Computed values

LAK predicts that PtLi2H2 (space group Immm, #71) (r²SCAN geometry, a < b < c setting) has a Fermi velocity averaged over the Fermi surface of 11.1 ×10⁵ m/s.
r2SCAN+SOC predicts that CaIn (space group I4/mmm) (r2SCAN structure) has a Fermi velocity averaged over the Fermi surface of 6.86 ×10⁵ m/s.